r²SCAN run on copper (Fm3̄m), Cl bound to a monovacancy, Cl adjacent to 12 Cu finished: smallest ħω of the three localized Cl modes in a rigid host lattice = 12 meV, second-lowest of the three local vibrational mode energies of Cl (host atoms fixed) = 12 meV, ħω_max of the three Cl modes (fixed host) = 12 meV
r²SCAN run on metallic rhodium (Fm3̄m), migration of the Cl interstitial, rate-limiting transition state for 3D diffusion, Cl adjacent to 7 Rh finished: lower vibrational energy ħω of Cl perpendicular to the migration path (host atoms fixed) = 61 meV, energy ħω of the higher of the two Cl modes transverse to the diffusion path (frozen lattice) = 61 meV
r²SCAN run on Ta2N (P-31m), Cl migration by the interstitial mechanism, at rest Cl takes a site of N and pushes that atom out, at the highest saddle for diffusion in three dimensions, Cl next to 4 Ta and 3 N finished: lower vibrational energy ħω of Cl perpendicular to the migration path (host atoms fixed) = 54 meV, energy ħω of the higher of the two Cl modes transverse to the diffusion path (frozen lattice) = 66 meV
r²SCAN run on scandium trialuminide (Pm3̄m), migration of the Cl interstitial, Cl adjacent to 3 Al and 2 Sc at the highest saddle of the three-dimensional diffusion path, with host Al shifted out of lattice positions finished: lower vibrational energy ħω of Cl perpendicular to the migration path (host atoms fixed) = 42 meV, energy ħω of the higher of the two Cl modes transverse to the diffusion path (frozen lattice) = 43 meV